Simulation summary

calcium bismuth telluride (Ca₃Bi₂Te₆) (space group R3̄m, #166) (temperature: 300) was studied in Boltzmann equation in PET-MAD, on a structure that the potential relaxed and DFT didn't, where its free path beyond which half of the heat is carried at 300 K by the Boltzmann equation in a learned potential equals 20.8 nm.